{"compound": "Ga4Sn", "space_group": "R-3m", "method": "r²SCAN+rVV10", "formation energy [eV per atom]": 0.13}
{"compound": "rhombohedral BiPSeSn", "space_group": "R3m, rhombohedral", "method": "r2SCAN", "bulk modulus [GPa]": 40}
{"compound": "monoclinic Ga2N4ZnZr", "space_group": "Pc, monoclinic", "method": "r2SCAN", "theoretical band gap [eV]": 2.90}
{"compound": "tetragonal N3Zr4", "space_group": "P4/mmm, tetragonal", "method": "r2SCAN", "magnetic moment [μB per atom]": 0.00}
{"compound": "Li2MgGa", "space_group": "F-43m", "system": "(331) surface", "method": "PBEsol", "surface energy [J/m²]": 0.87}
{"compound": "tetragonal Ni2Si2Sm", "space_group": "I4/mmm, tetragonal", "system": "(105) surface plane, no spin", "method": "PBEsol", "surface energy [J/m²]": 1.80}
{"compound": "rhombohedral AsPSrTh", "space_group": "R3m, rhombohedral", "method": "r²SCAN+rVV10", "density [g/cm³]": 6.23, "energy above competing phases [meV/atom]": 2, "cohesive energy [eV/atom]": 5.33}
{"compound": "rhombohedral AlGeSe", "space_group": "R-3m, rhombohedral", "system": "temperature: 300", "method": "r²SCAN+D4", "lattice thermal conductivity in its best direction at 300 K by the Boltzmann equation in r2SCAN [W/(m K)]": 31.03, "mean lattice thermal conductivity with one isotope of each element at 300 K by the Boltzmann equation in r2SCAN [W/(m K)]": 23.79, "share of the heat-carrying phonons' scattering that is by four-phonon collisions at 300 K by the Boltzmann equation in r2SCAN [%]": 8.0, "free path beyond which half of the heat is carried at 300 K by the Boltzmann equation in r2SCAN [nm]": 109.1, "lattice thermal conductivity along a at 300 K by the Boltzmann equation in r2SCAN [W/(m K)]": 31.03, "lattice thermal conductivity along b at 300 K by the Boltzmann equation in r2SCAN [W/(m K)]": 31.03}